Computed values

Within HSE06 hybrid DFT, Bi1 Sc3 Te2 (110) (I4/mmm) (8.8 Å thick layer) is found to have a calculated bandgap energy of 0.00 eV.

Al3 Ca2 Rh1 (10-10) (P6_3/mmc) (14.4 Å thick layer) was studied in HSE06 hybrid DFT, where its calculated bandgap energy equals 0.00 eV.

Within HSE06 hybrid DFT, B3 O15 P3 Pb1 Sr2 (C2) is found to have a calculated bandgap energy of 6.68 eV.

Within HSE06 hybrid DFT, Al1 Au8 (100) (C2/m) (13.2 Å thick layer) is found to have a calculated bandgap energy of 0.00 eV.

Within r2SCAN meta-GGA, La2 O5 Sn1 (100) (Pbam) (9.8 Å thick layer) is found to have a calculated bandgap energy of 2.71 eV.

Within HSE06 hybrid DFT, Ir5 Nb3 Ta1 (Imm2) is found to have a calculated bandgap energy of 0.00 eV.

When bulk V2CGe (MAX phase, P63/mmc) is measured, the band gap is 0 eV (a metal, no gap). Within DFT (PBEsol), MAX-phase V2CGe (11-20) (7.4 Å thick layer) is found to have a calculated bandgap energy of 0.00 eV.

Within HSE06 hybrid DFT, Zr6PdIn (I4/mmm) is found to have a calculated bandgap energy of 0.00 eV.